Li2EuSiSe4 (space group #121); DFT-r2SCAN; electron band mass 0.41 m₀
CeRhAs (space group #62); DFT-r2SCAN; Bader volume averaged over Ce sites 19.4 Å³; Bader volume averaged over Rh sites 20.2 Å³; Bader volume averaged over As sites 21.2 Å³
RbMnPuS3 (space group #63); r2SCAN+rVV10; electron m* (∥ c) 0.53 m₀; m_e* along a 1.8 m₀; m_e*[010] 20 m₀
Mg4ZrAu5 (space group P4/mmm); DFT-r2SCAN; E_form -0.61 eV per atom
LaZn3Ga3 (space group #11); DFT-r2SCAN; C46 -9.0 GPa
SrCuCrTe3 (space group #63); r2SCAN+rVV10; volume dependence of the magnetic moment, ∂ln m/∂ln V 0.56; bulk modulus (K) 47.0 GPa
Cs3Sb2(NO3)3F6 (space group #15); DFT-HSE06; calculated direct gap E_g^dir 4.70 eV; calculated SOC-corrected band gap 4.68 eV; calculated direct band gap with SOC 4.70 eV
RbTlSe5 (space group Cm); r2SCAN+rVV10; hull distance 17 meV/atom; cohesive energy 2.83 eV per atom; mass density 5.62 g/cm3; ΔH_f (incl. SOC) -0.428 eV per atom
Sr4InGa2 (space group #166); DFT-r2SCAN; unscreened intraband plasma energy 1.89 eV; energy of the lowest plasmon mode 10.19 eV; localised surface plasmon Q factor (−ε_1/ε_2) for 633 nm light 0.33; solar absorptance of an opaque sample 40 %; VLT (10 nm film) 32 %; hyperbolic bandwidth 0.00 eV
Ca2TaVO6 (space group #2); r2SCAN+U shifted to the HSE06 gap; refractive index extrapolated to infinite wavelength 2.08; optical permittivity ε_opt 4.34; real refractive index (589 nm) 2.14; long-wavelength birefringence 0.043; Δn(589 nm) 0.051; direct absorption edge (α = 1 μm⁻¹) 4.21 eV
V2CuAl3 (space group #194); DFT-r2SCAN; V 3d orbital occupancy per atom 3.9; normalized first moment of the occupied V 3d projected density of states about the VBM -1.42 eV; Cu 3d orbital occupancy per atom 9.7; normalized first moment of the occupied Cu 3d projected density of states about the VBM -4.08 eV; Al 3p orbital occupancy per atom 2.6; normalized first moment of the occupied Al 3p projected density of states about the VBM -3.87 eV
Ni7(TeO3)6Cl2 (space group R-3); r2SCAN+U; shear modulus 22.4 GPa; E 59.1 GPa; Poisson's ratio (μ) 0.32; mass density 5.22 g/cm3; bulk modulus (K) 53.1 GPa; A^U 2.3